{"compound": "Na2CoTe2F", "space_group": "P-3m1", "method": "DFT (r2SCAN)", "interband ε_2 at 0.5 eV": 0.02, "interband ε_2 at 0.75 eV": 0.15, "interband ε_2 at 1 eV": 5.9, "interband ε_2 at 1.25 eV": 13, "interband ε_2 at 1.5 eV": 12, "interband ε_2 at 2 eV": 11}
{"compound": "Ti2Ni2PtCuAl2", "space_group": "P-4m2, No. 115", "method": "DFT (r2SCAN)", "average QTAIM charge of Ti [e]": 1.45, "average QTAIM charge of Ni [e]": -1.18, "average QTAIM charge of Pt [e]": -2.44, "average QTAIM charge of Cu [e]": -1.29, "average QTAIM charge of Al [e]": 1.60}
{"compound": "Rb4LaU3Te8", "space_group": "R-3m, No. 166", "method": "r²SCAN+rVV10", "electron eff. mass (ab plane) [mₑ]": 0.40, "m_e* along c [mₑ]": 0.81}
{"compound": "C4H14Cl2NO8Sm", "space_group": "P21, No. 4", "method": "r²SCAN+rVV10", "m*_DOS,h [mₑ]": 10, "N_v at 300 K [per cm³]": 7.9e+20, "VB1–VB2 splitting [eV]": 0.00}
{"compound": "ZnCo3O7", "space_group": "R-3", "method": "r²SCAN+U shifted to the HSE06 gap", "n(E ⊥ c) at 589 nm": 3.37, "refractive index for 589 nm light polarised parallel to the c-axis": 2.67}
{"compound": "La2Au4Al3Sn", "space_group": "P-4m2, No. 115", "method": "DFT (r2SCAN)", "real part of the relative permittivity at 633 nm": -2.5, "imaginary part of the dielectric function at 633 nm": 21}
{"compound": "Y5ZrRu6", "space_group": "Immm", "method": "DFT (r2SCAN)", "atomic volume [A^3/atom]": 19.1}
{"compound": "Tl3CeBr7", "space_group": "Cm", "method": "r²SCAN+rVV10", "enthalpy of formation [eV/atom]": -1.30}
{"compound": "MgNiRh4Al2", "space_group": "P4/mmm, No. 123", "method": "DFT (r2SCAN)", "lightness in the CIE L*a*b* color space": 81, "CIELAB a*": 0.00, "CIELAB yellow-blue coordinate b*": 2, "C*_ab": 2}
{"compound": "MoRu2Zn", "space_group": "P4/mmm, No. 123", "method": "DFT (r2SCAN)", "unscreened intraband plasma energy [eV]": 4.85, "minimum Drude plasma frequency over polarization directions [eV]": 2.63, "lowest plasmon energy ħω_pl [eV]": 13.04, "solar absorptance of an opaque sample [%]": 39, "luminous transmittance of a 10 nm thick film [%]": 11, "energy width ΔE of the hyperbolic window [eV]": 0.05}
{"compound": "PtIn2I8", "space_group": "C2/m", "method": "r²SCAN+rVV10", "5d orbital population per Pt atom (occupied states)": 8.9, "occupied Pt 5d band center relative to the valence band maximum [eV]": -1.90, "5s orbital population per In atom (occupied states)": 1.1, "occupied In 5s band center relative to the valence band maximum [eV]": -5.87, "5p orbital population per In atom (occupied states)": 1.6, "5p orbital population per I atom (occupied states)": 5.2}
{"compound": "Fe4Pd15Sn", "space_group": "P4/mmm, No. 123", "system": "Sn-119 Mossbauer data", "method": "DFT (r2SCAN)", "Sn Mössbauer isomer shift with respect to CaSnO3 or SnO2 [mm/s]": 1.64, "quadrupole splitting ΔE_Q of Sn [mm/s]": -0.04, "main component V_zz of the EFG tensor at Sn [×10²¹ V/m²]": 0.48, "EFG asymmetry parameter η at the Sn site": 0.00}